First-principles data

Compound & Space group & Functional & Modulus of rigidity (G) [GPa] & Young's modulus E [GPa] & ν & Density ρ [g cm⁻³] & B [GPa] & Universal elastic anisotropy (A$_U$) & observed \\
\hline
YSc2ZrS4 & P2/m & r²SCAN & 55.3 & 142 & 0.29 & 4.46 & 112 & 2.5 & - \\
Sr$_2$Pd$_4$CuSn$_3$ & P$\bar{4}$m2, #115 & r²SCAN & 15.8 & 44.7 & 0.41 & 7.63 & 81.6 & 0.82 & - \\
Ta$_4$Au$_2$CN & P$\bar{3}$m1, #164 & r²SCAN & 94.8 & 251 & 0.32 & 16.2 & 236 & 0.02 & - \\
Sc$_5$NiPt$_4$ & P4/mmm, #123 & r²SCAN & 45.7 & 124 & 0.36 & 10.2 & 143 & 0.19 & - \\
MnHP$_2$O$_7$ & P2$_1$/c, #14 & r2SCAN+U & 36.9 & 84.5 & 0.14 & 3.10 & 34.1 & 0.95 & - \\
AgPdCl$_2$F$_4$ & P$\bar{1}$, #2 & r²SCAN & 12.4 & 33.5 & 0.35 & 4.69 & 31.7 & 4.4 & - \\
Zr$_3$TaNi$_2$ & Fmm2, #42 & r²SCAN & 30.9 & 86.5 & 0.40 & 9.08 & 146 & 1.4 & - \\
HfGeTe$_4$ & Cmc2$_1$, #36 & r2SCAN+rVV10 & 20.8 & 50.5 & 0.21 & 7.11 & 25.9 & 0.98 & density = 7.35 g/cm³ (orthorhombic, 113 K, X-ray density) \\